Calculated properties

Task: estimate the vdW-DF-C09 result for Cd1 In1 Li1 Se3(010) surface [Cm, #8] (10.5-Å-thick slab).
Answer: theoretical lowest direct bandgap 1.709 eV

Task: estimate the HSE06 result for Cd1 Pb3 S2 Se2(101̄0) surface [R3̄m, #166] (6.0-Å-thick slab).
Answer: theoretical band gap 0.9 eV

Q: What does optB88-vdW give for L12 Pt₃Ag(311) surface (3.6-Å-thick slab)?
A: The E_vac − E_F is 5.1 eV.

Task: estimate the r2SCAN result for Au2 Nb1(112̄0) surface [P6/mmm, #191] (11.6-Å-thick slab).
Answer: average DOS within approximately ±0.2 eV of the Fermi level 0.870 states/eV per atom

Task: estimate the r2SCAN result for an Au_Pd center in Hf1 Mg1 Pd2 [P6₃/mmc, #194] (1/16 substitution).
Answer: substitution energy 0.2 eV

Q: What does PBEsol give for a neutral Zr-on-Pd antisite in Zr2RuPd [P4/mmm] (32-atom cell)?
A: The average DOS within approximately ±0.4 eV of the Fermi level is 0.855 states/eV per atom.

Task: estimate the HSE06 result for Al3 In2 Rh1 Y3(101̄0) surface [P6̄2m, #189] (6.2-Å-thick slab) (remark: doubtful).
Answer: average DOS within approximately ±0.2 eV of the Fermi level 0.676 states/eV per atom

Q: What does HSE06 give for H6 K2 Ni1 Pd1(112̄0) surface [P3̄m1, #164] (11.2-Å-thick slab)?
A: The theoretical band gap is 0.0 eV.

Task: estimate the HSE12+SOC result for Au3Cu2Ge [P4/mmm].
Answer: theoretical band gap 0.0 eV

Task: estimate the PBEsol result for a (101)-oriented film of Pt1 Ru2 Sc3 (~12 Å thick ({310} of the parent cubic lattice), outermost Ru replaced by Fe).
Answer: E_vac − E_F 3.4 eV

Q: What does PBEsol give for a neutral Ga vacancy in GaSi3C3N [Pm] (32-atom cell, from the pure elements) (remark: doubtful)?
A: The formation enthalpy is 6.0 eV.

Task: estimate the HSE06+D3(BJ) result for Hf1 S2 Te2 V1 [P2/m, #10].
Answer: average DOS within approximately ±0.4 eV of the Fermi level 0.301 states/eV per atom, spin polarisation of the electronic states near the Fermi level 43.41 % and maximum local spin moment 1.729 Bohr magnetons